Calculated properties

- beta-SeO2 (Pmc21), H_{i}: r2SCAN+rVV10 with HSE06 band edges (remark: The perfect crystal gains by a distortion that a defect or a carrier set off in another calculation, so it is probably unstable at 0 K, and these numbers are for the undistorted form) no. of unpaired electrons for defect charge +1 0.00, no. of unpaired electrons for defect charge 0 1, no. of unpaired electrons for defect charge -1 0.00
- CuCdGaS3 (Cm), V_{Cd}: r2SCAN with HSE06 band edges (remark: further charges may be stable) no. of unpaired electrons for defect charge 0 0.00, no. of unpaired electrons for defect charge -1 1, no. of unpaired electrons for defect charge -2 0.00
- YF3 (P-3c1), Y_{i}: r2SCAN with HSE06 band edges no. of unpaired electrons for defect charge +3 0.00, no. of unpaired electrons for defect charge +2 1, no. of unpaired electrons for defect charge +1 2, no. of unpaired electrons for defect charge 0 1, no. of unpaired electrons for defect charge -1 0.00
- chalcopyrite ZnGeP2 (I-42d), Ge_{Zn}: r2SCAN with HSE06 band edges no. of unpaired electrons for defect charge +2 0.00, no. of unpaired electrons for defect charge +1 1, no. of unpaired electrons for defect charge 0 0.00